Computed values

compound & space group & system & method & remark & result \\
\hline
WSi$_2$ & I4/mmm, tetragonal & free-standing 1.19 nm thick (101) film, 12 atomic layers, both faces Si-terminated and cut 0.99 Å above the next W layer & DFT-r2SCAN & - & relaxed interlayer spacing (layers 1 and 2 from the top) 0.961 Å; relaxed interlayer spacing (layers 2 and 3 from the top) 0.870 Å; relaxed interlayer spacing (layers 3 and 4 from the top) 1.014 Å \\
RuAl & Pm$\bar{3}$m, cubic & free-standing 3.13 nm thick (100) film, 21 atomic layers, both faces Al-terminated & DFT-r2SCAN & - & relaxed interlayer spacing (layers 1 and 2 from the top) 1.227 Å; relaxed interlayer spacing (layers 2 and 3 from the top) 1.565 Å; relaxed interlayer spacing (layers 3 and 4 from the top) 1.475 Å \\
Rh & Fm-3m & free-standing 0.67 nm thick (110) film, 5 atomic layers, with 9.8 Cl atoms/nm² adsorbed in an ordered layer on the top face & DFT-r2SCAN & magnetic here, unlike the bulk, perhaps spuriously & relaxed interlayer spacing (layers 1 and 2 from the top) 1.348 Å; relaxed interlayer spacing (layers 2 and 3 from the top) 1.312 Å; relaxed interlayer spacing (layers 3 and 4 from the top) 1.429 Å \\
NiAl & Pm$\bar{3}$m, cubic & free-standing 0.72 nm thick (100) film, 5 atomic layers, both faces Al-terminated, with 6.1 Cl atoms/nm² adsorbed in an ordered layer on the top face & DFT-r2SCAN & - & relaxed interlayer spacing (layers 1 and 2 from the top) 1.315 Å; relaxed interlayer spacing (layers 2 and 3 from the top) 1.514 Å; relaxed interlayer spacing (layers 3 and 4 from the top) 1.495 Å \\
IrAl & Pm$\bar{3}$m, cubic & free-standing 1.82 nm thick (111) film, 21 atomic layers, both faces Al-terminated & DFT-r2SCAN & - & relaxed interlayer spacing (layers 1 and 2 from the top) 0.872 Å; relaxed interlayer spacing (layers 2 and 3 from the top) 0.587 Å; relaxed interlayer spacing (layers 3 and 4 from the top) 1.150 Å \\
Cu & Fm-3m & free-standing 0.62 nm thick (111) film, 3 atomic layers & DFT-r2SCAN & - & relaxed interlayer spacing (layers 1 and 2 from the top) 2.038 Å; relaxed interlayer spacing (layers 2 and 3 from the top) 2.038 Å \\
CuAl$_2$ & I4/mcm, tetragonal & free-standing 2.26 nm thick (110) film, 21 atomic layers, both faces Al-terminated and cut 1.35 Å above the next Al layer & DFT-r2SCAN & - & relaxed interlayer spacing (layers 1 and 2 from the top) 1.257 Å; relaxed interlayer spacing (layers 2 and 3 from the top) 0.883 Å; relaxed interlayer spacing (layers 3 and 4 from the top) 0.703 Å \\
Au & Fm-3m & free-standing 1.17 nm thick (110) film, 8 atomic layers & DFT-r2SCAN & - & relaxed interlayer spacing (layers 1 and 2 from the top) 1.252 Å; relaxed interlayer spacing (layers 2 and 3 from the top) 1.595 Å; relaxed interlayer spacing (layers 3 and 4 from the top) 1.399 Å \\
Mo & Im$\bar{3}$m, cubic & free-standing 2.23 nm thick (110) film, 10 atomic layers & DFT-r2SCAN & - & relaxed interlayer spacing (layers 1 and 2 from the top) 2.121 Å; relaxed interlayer spacing (layers 2 and 3 from the top) 2.245 Å; relaxed interlayer spacing (layers 3 and 4 from the top) 2.234 Å \\
TaAs & I41md & free-standing 0.59 nm thick (001) film, 4 atomic layers, unlike faces with the top one Ta-terminated & DFT-r2SCAN & magnetic here, unlike the bulk, perhaps spuriously & relaxed interlayer spacing (layers 1 and 2 from the top) 0.495 Å; relaxed interlayer spacing (layers 2 and 3 from the top) 2.061 Å; relaxed interlayer spacing (layers 3 and 4 from the top) 1.043 Å \\
Pt & Fm$\bar{3}$m, cubic & free-standing 1.81 nm thick (111) film, 8 atomic layers & DFT-PBEsol & - & relaxed interlayer spacing (layers 1 and 2 from the top) 2.279 Å; relaxed interlayer spacing (layers 2 and 3 from the top) 2.248 Å; relaxed interlayer spacing (layers 3 and 4 from the top) 2.251 Å \\
Al3Sc & Pm-3m & free-standing 0.94 nm thick (111) film, 4 atomic layers & DFT-r2SCAN & - & relaxed interlayer spacing (layers 1 and 2 from the top) 2.420 Å; relaxed interlayer spacing (layers 2 and 3 from the top) 2.408 Å; relaxed interlayer spacing (layers 3 and 4 from the top) 2.420 Å \\
NbP & I4$_1$md, tetragonal & free-standing 1.09 nm thick (112) film, 10 atomic layers, unlike faces with the top one Nb-terminated & DFT-r2SCAN & magnetic here, unlike the bulk, perhaps spuriously & relaxed interlayer spacing (layers 1 and 2 from the top) 0.017 Å; relaxed interlayer spacing (layers 2 and 3 from the top) 1.953 Å; relaxed interlayer spacing (layers 3 and 4 from the top) 0.436 Å \\
Ru & P63/mmc & free-standing 0.7 nm thick (10-10) film, 6 atomic layers, both faces Ru-terminated and cut 0.78 Å above the next layer, with 8.7 O atoms/nm² adsorbed in an ordered layer on the top face & DFT-r2SCAN & magnetic here, unlike the bulk, perhaps spuriously & relaxed interlayer spacing (layers 1 and 2 from the top) 0.722 Å; relaxed interlayer spacing (layers 2 and 3 from the top) 1.621 Å; relaxed interlayer spacing (layers 3 and 4 from the top) 0.711 Å \\
MoP & P$\bar{6}$m2, hexagonal & free-standing 1.12 nm thick (10-10) film, 8 atomic layers, unlike faces with the top one P-terminated & DFT-r2SCAN & - & relaxed interlayer spacing (layers 1 and 2 from the top) 1.039 Å; relaxed interlayer spacing (layers 2 and 3 from the top) 1.817 Å; relaxed interlayer spacing (layers 3 and 4 from the top) 0.914 Å \\
CoSi$_2$ & Fm$\bar{3}$m, cubic & free-standing 1.84 nm thick (111) film, 18 atomic layers, both faces Si-terminated and cut 0.77 Å above the next Co layer, with 8.2 O atoms/nm² adsorbed in an ordered layer on the top face & DFT-r2SCAN & - & relaxed interlayer spacing (layers 1 and 2 from the top) 0.754 Å; relaxed interlayer spacing (layers 2 and 3 from the top) 0.825 Å; relaxed interlayer spacing (layers 3 and 4 from the top) 1.470 Å \\
Co & P6$_3$/mmc, hexagonal & free-standing 1.19 nm thick (0001) film, 6 atomic layers & DFT-PBEsol & - & relaxed interlayer spacing (layers 1 and 2 from the top) 1.925 Å; relaxed interlayer spacing (layers 2 and 3 from the top) 2.021 Å; relaxed interlayer spacing (layers 3 and 4 from the top) 1.957 Å \\
Ta & Im-3m & free-standing 0.5 nm thick (100) film, 3 atomic layers & DFT-r2SCAN & - & relaxed interlayer spacing (layers 1 and 2 from the top) 1.424 Å; relaxed interlayer spacing (layers 2 and 3 from the top) 1.424 Å \\
NiSi & Pnma, orthorhombic & free-standing 1.84 nm thick (010) film, 11 atomic layers, with 3.5 H atoms/nm² adsorbed in an ordered layer on the top face & DFT-r2SCAN & - & relaxed interlayer spacing (layers 1 and 2 from the top) 1.528 Å; relaxed interlayer spacing (layers 2 and 3 from the top) 1.656 Å; relaxed interlayer spacing (layers 3 and 4 from the top) 1.667 Å \\